| crystal | space group | functional | remark | Pugh's ductility index (B/G) | longitudinal speed of sound [km s⁻¹] | v$_{t}$ [km s⁻¹] | average acoustic velocity [km s⁻¹] | characteristic Debye temperature Θ [K] | minimum phonon thermal conductivity [W/mK] |
|---|---|---|---|---|---|---|---|---|---|
| GaTaO$_{4}$ (gallium orthotantalate) | Cmmm | r²SCAN | - | 1.98 | 6.76 | 3.71 | 4.14 | 556 | 1.6 |
| RbCoCl$_{3}$ (rubidium cobalt trichloride) | P6$_{3}$/mmc | r2SCAN+U+rVV10 | - | 2.96 | 3.20 | 1.55 | 1.74 | 178 | 0.41 |
| Au$_{2}$MnPd$_{3}$ | Cmmm | r²SCAN | - | 3.41 | 4.04 | 1.86 | 2.09 | 248 | 0.69 |
| Ge$_{2}$LaNiRh | P4/nmm | r²SCAN | metallic, and in good metals electrons carry most of the heat | 1.86 | 5.18 | 2.89 | 3.22 | 368 | 0.90 |
| As$_{2}$CaO$_{8}$Zr | I$\bar{4}$m2 | r²SCAN | - | 2.23 | 7.18 | 3.80 | 4.25 | 547 | 1.5 |
| Ca$_{2}$GaRh$_{5}$Si$_{2}$ | P4/mbm | r²SCAN | metallic, and in good metals electrons carry most of the heat | 2.46 | 5.45 | 2.80 | 3.14 | 372 | 0.98 |
| C$_{14}$H$_{12}$F$_{2}$MgO$_{6}$ | P2$_{1}$/c | r2SCAN+rVV10 | - | 2.47 | 4.08 | 2.09 | 2.34 | 326 | 1.0 |
| Pt$_{2}$Rh$_{4}$V | C2/m | r²SCAN | metallic, and in good metals electrons carry most of the heat | 1.97 | 5.65 | 3.11 | 3.47 | 428 | 1.1 |
| Ba$_{7}$Ge$_{6}$ | Pnma | r²SCAN | metallic, and in good metals electrons carry most of the heat | 1.56 | 3.18 | 1.87 | 2.07 | 188 | 0.36 |
| CuIn$_{2}$Sc | Cmcm | r²SCAN | metallic, and in good metals electrons carry most of the heat | 2.05 | 4.44 | 2.41 | 2.69 | 297 | 0.71 |
| Sr2BiFeO6 | P21/c | r2SCAN+U | - | 2.03 | 6.00 | 3.27 | 3.65 | 459 | 1.2 |
| Sc4Sb2AsTe | P2/m | r²SCAN | metallic, and in good metals electrons carry most of the heat | 1.59 | 5.05 | 2.95 | 3.28 | 337 | 0.73 |
| Mg3BiSb | P3m1 | r2SCAN+rVV10 | - | 2.33 | 3.75 | 1.96 | 2.19 | 218 | 0.48 |
| Au$_{4}$Ga$_{3}$SnSr$_{2}$ | P$\bar{4}$m2 | r²SCAN | metallic, and in good metals electrons carry most of the heat | 3.10 | 3.35 | 1.59 | 1.79 | 189 | 0.46 |
| AgBiCoF$_{6}$ | P$\bar{3}$1c | r2SCAN+U | - | 3.93 | 3.24 | 1.41 | 1.60 | 191 | 0.55 |
| NiRu3P8 | P2/m | r²SCAN | metallic, and in good metals electrons carry most of the heat | 1.49 | 7.69 | 4.57 | 5.06 | 620 | 1.6 |